Simulation summary

DFT (r2SCAN) run on Cu2HgSiS4 in Pc finished: wavenumber of the lowest-lying optical phonon at the Brillouin zone centre (negative if imaginary) = 38.44 1/cm
DFT (r2SCAN) run on InTaF6 in Fm-3m finished: mean electronic dielectric constant ε_∞ = 2.035, isotropically averaged refractive index n(λ → ∞) = 1.426, double refraction (n_e − n_o) = 0.000
DFT (r2SCAN) run on InGa3P2Sb2 in P3m1, (0001) in-plane biaxial strain of +1.5% finished: lattice strain Δd/d_0 of the (0001) planes = -0.567 %
PET-MAD-S 1.6 (machine-learned potential) run on Na2PbSnCl6 in R3 finished: ΔE_f = -1.59 eV per atom
DFT (PBEsol) run on V2Co3Ni in Cmmm, pressure: 2.5 GPa finished: calculated electronic band gap = 0.00 eV
DFT (PBEsol) run on Mg3Te2S in Cc finished: average volume per atom = 29.3 Å3/atom
r2SCAN+rVV10 run on dicobalt carbide in Pnnm, +2.4% strain applied along the [100] axis finished: DOS near E_F (about ±0.2 eV) = 0.945 states/eV per atom, E_strained − E_unstrained = 3.570 meV atom⁻¹, σ (uniaxial, tension positive) = 5.525 GPa
PET-OMat-S (machine-learned potential) run on BaCo2As2 in Fmmm finished: highest zone-center phonon frequency of the computed cell = 271.7 1/cm